DFT results

Calculations on the reaction O-H* + WCl5 → O-WCl4* + HCl at a full inhibitor layer of aniline (bound by aniline + OH* → C6H6N* + H2O; 4.5 per nm²), less one molecule per cell, on amorphous Al2O3 with 7.2 OH per 100 Å² of surface (1.11 nm² cell, gas at 10 Pa) with transition-state theory on r²SCAN+rVV10 (remark: not checked against measurements; a surface atom is drawn up, over an unknown barrier; an unconfirmed saddle; one patch of a glass that a learned potential made; the slab has a lower form; with estimated vibrations) yield a log10 of the prefactor of the reaction from the adsorbed state in s⁻¹ (400 °C) of 12.4 and a log10 of the rate constant of the reaction from the adsorbed state in s⁻¹ (400 °C) of -1.7.
Calculations on an In atom (bonded to 6 O; 3.66 Å from the defect) at an O vacancy holding one H (charge +1; as H on metal; the missing O was bonded to 2 In and 1 Ga; nearest metals Ga at 1.9 Å, In at 2.2 Å, In at 2.4 Å, Ga at 3.0 Å and Ga at 3.4 Å) in amorphous indium gallium oxide with an atomic In:Ga ratio of 1:2 with LAK on r²SCAN geometries (remark: such values missed their lab check, which had only other elements; a learned potential made the glass; the sign means little, as η is near 1) yield a quadrupole coupling C_Q of ¹¹⁵In of 129 MHz.
With DFT-LDA, we obtain for polar orthorhombic (Pca21) Hf0.5Zr0.5O2 with Al on 6.25% of the cation sites, Y on 6.25% of the cation sites and compensating vacancies on 3.12% of the O sites (stress-free, one quasi-random Hf14Zr14Al2Y2O62 cell, single domain, axis 1 the long one and 3 along the polarization as counted from fluorite) (remark: not checked against measurements) a piezoelectric constant e33 of -2.27 C/m², a piezoelectric constant e31 of -0.11 C/m², a piezoelectric constant e32 of -1.59 C/m², a piezoelectric constant e15 of -0.35 C/m² and a piezoelectric constant e24 of 1.26 C/m².
Calculations on the reaction [C4H9S]* + TaCl5 → Cl* + [C4H9S]TaCl4* at a full inhibitor layer of butanethiol (bound by BuSH → C4H9S* + ½ H2; 5.9 per nm²), less one molecule per cell, on clean (110) facet of Mo (1.54 nm² cell, gas at 10 Pa) with transition-state theory on optB88-vdW//r²SCAN+rVV10 (remark: not checked against measurements; from a constrained structure, not a true saddle; the top may be a constrained point on the way into the layer; with estimated vibrations) yield a log10 of the reaction probability per collision (400 °C) of -9.9.